First-principles data

Q: What does HISS give for a (001)-oriented surface of ZrAuAl2 (No. 63) (13.4 Å thick)?
A: The theoretical band gap is 0.00 eV.

Q: What does HSE give for the (101) surface of PdNi4 (I4/mmm) (10.1 Å film)?
A: The theoretical band gap is 0.00 eV.

Q: What does v2-sregTM give for the (110) surface of In3Ga2Te5 (I4/mmm) (12.1 Å film)?
A: The theoretical band gap is 0.00 eV.

Task: estimate the GGA-PBEsol result for a (100)-oriented surface of Fe5O8 (No. 12) (4.8 Å thick).
Answer: theoretical band gap 0.00 eV